{"compound": "bare α-Al2O3(0001)", "system": "C atom (bonded to 3 H and Si; one of 6 alike) of intact adsorbed SiMe3(NHSiMe3), coverage 0.73 per nm²", "method": "r2SCAN+rVV10", "C–H bond length [Å]": 1.09, "C–Si bond length [Å]": 1.85, "height along the surface normal, measured from the adsorbate-free slab's topmost heavy atom [Å]": 2.5}
{"compound": "aqueous cleavage of the Zn-O bond of Zn(OH)(H2O)2-OIn(OH)2(H2O) (a cluster model of an oxide of In, Ga, Zn or Sn, such as IGZO or ITO) by oxalic acid", "system": "3 added explicit waters, c(etchant) = 1 mol/L, via initial addition of the new group to the metal", "method": "ωB97M-V/C-PCM//B3LYP-D4", "remark": "this method missed its lab check; the vibrations don't confirm a saddle; includes the metal's uptake of water; the metal may hold too few waters; forms with a further bridge, which can be much lower, were left out", "G(TS2) − ΣG(isolated reactants) for the Zn–O bond-forming step at 25 °C [kJ/mol]": -64.3}
{"compound": "SiH2Cl2 adsorbed on the Si-terminated CoSi2(111) surface", "method": "detailed balance with unit sticking on rev-vdW-DF2", "remark": "this method missed its lab check on binding energies", "log10 k_des(200 °C) in s⁻¹": 12.5, "log10 k_des(300 °C) in s⁻¹": 13.0, "log10 k_des(400 °C) in s⁻¹": 13.3}
{"compound": "zinc-blende-type Ga0.75Sc0.25N alloyed with B at a cation fraction of 4.17%", "system": "σ = 0, single SQS configuration, Ga34Sc12B2N48", "method": "r2SCAN+rVV10", "crystal volume per cation-sublattice site [Å3]": 23.49}
{"compound": "the gas-phase oxidative addition CoCp(CO) + H2O → CoHCp(OH)(CO)", "method": "transition-state theory with Eckart tunneling on PW6B95-D3(BJ)//ωB97X-D3(BJ)", "remark": "the same calculation in ωB97M-V missed its lab check on rates; needs a change of spin, so may be far slower; may be far slower at low pressure", "log10 of the high-pressure rate constant k∞ (cm³ molecule⁻¹ s⁻¹) on the singlet potential energy surface at T = 100 °C": -30.6, "log10 of the high-pressure rate constant k∞ (cm³ molecule⁻¹ s⁻¹) on the singlet potential energy surface at T = 200 °C": -27.2, "log10 of the high-pressure rate constant k∞ (cm³ molecule⁻¹ s⁻¹) on the singlet potential energy surface at T = 300 °C": -24.9, "log10 of the high-pressure rate constant k∞ (cm³ molecule⁻¹ s⁻¹) on the singlet potential energy surface at T = 400 °C": -23.3}
{"compound": "gaseous SrBr⁺", "system": "singlet, cation of: strontium monobromide", "method": "ωB97X-D3(BJ)", "Sr–Br interatomic distance [Å]": 2.588}
{"compound": "bare Ru(0001)", "system": "Hf atom (in C11H13Hf; bonded to H and 11 C, and to 2 Ru of the surface) of reacted HfCp2Me2 (split into C11H13Hf (on Ru) and CH3 (on Ru)), coverage 0.99 per nm²", "method": "PBEsol ΔSCF on r2SCAN+rVV10 geometries", "remark": "its lab check passed, but had no case like this; its calibration, in a metal, may not carry over; other products may be lower; less sure for a transition metal in a compound", "Fermi-referenced Hf 4f7/2 XPS binding energy calibrated to a single measured peak [eV]": 15.41}
{"compound": "free pair of neutral boron and molybdenum atoms", "system": "lowest state found, referenced to the free atoms", "method": "scalar-relativistic Hartree-Fock", "remark": "not checked against measurements", "interaction energy ΔE_int at 0.125 Å [eV]": 9735.9, "interaction energy ΔE_int at 0.15 Å [eV]": 7034.2, "interaction energy ΔE_int at 0.2 Å [eV]": 4120.4, "interaction energy ΔE_int at 0.25 Å [eV]": 2678.7, "interaction energy ΔE_int at 0.3 Å [eV]": 1802.4, "interaction energy ΔE_int at 0.35 Å [eV]": 1236.4}
{"compound": "gaseous W(CO)(NO)", "system": "name: carbonyl(nitrosyl)tungsten", "method": "ωB97M-V//ωB97X-D3(BJ)", "remark": "not checked against measurements", "ionisation energy (vertical) [eV]": 7.38}
{"compound": "clean Mo(110)", "system": "Mo(CO)6 adsorbed on a full inhibitor layer of butylphosphonic acid (bound by BuPO3H2 → PC4H10O3* + ½ H2; 5.9 per nm²), supercell area of 1.54 nm²", "method": "r2SCAN+rVV10", "minimum O(molecule)–H(inhibitor) distance [Å]": 2.59, "vertical distance of the precursor's Mo above the undisturbed layer's highest heavy atom [Å]": 3.9, "net molecular charge in the adsorbed state (Bader partitioning) [e]": -0.09}
{"compound": "CH3CH2CH2 adsorbed at the (011) face of PtSi with Si termination (axis convention b < a < c)", "method": "rev-vdW-DF2", "remark": "this method missed its lab check", "formation energy relative to CH4(g) and H2(g) [eV]": 0.62}
{"compound": "amorphous In-Ga-Zn oxide (In:Ga:Zn = 4:1:1)", "system": "In atom (neighbours O at 2.17, 2.21, 2.24, 2.25 and 2.26 Å; H at 1.85 Å; nearest metal Ga at 3.20 Å; 1.85 Å from the defect) at an O vacancy holding one H (charge -1; as H on metal; the missing O was bonded to 4 In; nearest metals Ga at 1.7 Å, In at 1.7 Å, In at 1.8 Å, In at 3.2 Å and Zn at 3.6 Å)", "method": "HSE06 ΔSCF on r2SCAN geometries", "remark": "not checked against measurements; a learned potential made the glass; it may ionize in a larger cell; metals trap two of the electrons, and in HSE06 such forms are almost never as stable as charge +1; without the cell's charged background, about 0.2 eV higher per unit of positive charge", "indium 3d core-level binding energy minus its mean value in the film without defects [eV]": -0.09}